A surface Ti atom (bonded to 8 Si, and to O of the adsorbate; level with the adsorbate-free surface's top heavy atom) beside intact adsorbed H2O2 on bare C54-phase TiSi₂(001) (coverage = 0.64/nm2) was studied in r2SCAN ΔSCF on r2SCAN+rVV10 geometries (remark: its lab check passed, but had no case like this; the thin slab distorts; the surface is metastable, as it has a lower form; at best metastable, as a reacted form is lower), where its Ti 2p3/2 binding energy shift relative to the substrate peak equals 0.61 eV, its ΔBE_initial(Ti 2p3/2) vs. substrate peak equals 0.95 eV and its Ti 2p3/2 XPS shift due to final-state effects, measured from the substrate's own peak equals -0.34 eV.
Co(0001) with an adlayer of I atoms (in-plane cell area 0.85 nm²) was studied in rev-vdW-DF2, where its surface work function at 1.2 adsorbates/nm² equals 4.91 eV, its mean net charge per adsorbate from Bader analysis, coverage 1.2 per nm² equals -0.23 e, its surface work function at 2.4 adsorbates/nm² equals 4.72 eV, its mean net charge per adsorbate from Bader analysis, coverage 2.4 per nm² equals -0.24 e, its surface work function at 3.5 adsorbates/nm² equals 4.61 eV and its mean net charge per adsorbate from Bader analysis, coverage 3.5 per nm² equals -0.25 e.
Within r²SCAN, a Zn atom (bonded to 5 O; 2.86 Å from the defect) at interstitial H (charge +1; as a hydroxyl; nearest metals Ga at 2.4 Å, Zn at 2.6 Å, In at 2.6 Å, Ga at 2.7 Å and Zn at 2.9 Å) in amorphous 1:3:2 indium-gallium-zinc oxide (remark: such values missed their lab check; a learned potential made the glass) is found to have an electric quadrupole interaction constant C_Q(⁶⁷Zn) of 21.6 MHz and an EFG tensor asymmetry of 0.41.
loss of one H atom from adsorbed CH₂OH to the surface, forming CHOH* and H*, on Al-terminated Al₃Ta(110) was studied in rev-vdW-DF2 (remark: not checked against measurements), where its reaction energy for separately adsorbed reactants and products equals 1.07 eV.
Within r²SCAN, the Σ41 (443)[1-10] symmetric tilt grain boundary in fcc Al (remark: not checked against measurements) is found to have a work of separation relative to the crystal's relaxed free surfaces of 1.48 J m⁻² and a W_sep (perfect crystal, cleaved on the boundary planes) of 1.98 J m⁻².
As-doped Ge (Fd-3m, 2.0×10²⁰ cm⁻³, 0.463 at.% substitutional As) (periodic arrangement of neutral dopant atoms, undoped bulk r2SCAN cell dimensions, without spin-orbit coupling, E_CBM evaluated at L) was studied in TASK on r2SCAN geometries (remark: not checked against measurements), where its impurity potential seen by electrons 0.03 eV from EC at a crystal momentum transfer of 1.11 Å⁻¹ (rms matrix element × V_cell) equals 120 eV Å³.
Within LDA, GaN (wurtzite), In content 8.33% of cation sites ((0001) film, 0% epitaxial strain, one Ga₄₄In₄N₄₈ SQS supercell) (remark: not checked against measurements) is found to have a thickness-mode electromechanical coupling coefficient kt² of 1.9 %.
the Σ57 (445)[1-10] symmetric tilt grain boundary in fcc Cu was studied in LAK + Landauer transport (remark: the same calculation in r2SCAN missed its lab check; a lower structure may exist), where its resistance-area product equals 0.106 fΩ m², its electron reflection coefficient R (mean) equals 10.6 % and its area-normalised Landauer conductance, G/A equals 0.9968 ×10¹⁵ S/m².